Calculated properties

| Crystal | Symmetry | System | Functional | Result |
|---|---|---|---|---|
| K3Lu3Se2S4 | C2/m, no. 12 | - | CAM-B3LYP | calculated band gap 6.11 eV |
| OsGa | Pm-3m | on the lattice of FeGa | r2SCAN+rVV10 | density of states within about 0.2 eV of the Fermi level 0.599 states/eV per atom; mean Fermi velocity 7.263 10⁵ m/s |
| Ba2SrPbSe4 | P2/m, no. 10 | +1.5% biaxial strain in the (001) plane | B3PW91 | calculated smallest direct gap 3.329 eV |
| HfTi3Zn2 | P4mm, no. 99 | - | OFR2 | density of states within about 0.2 eV of the Fermi level 0.897 states/eV per atom |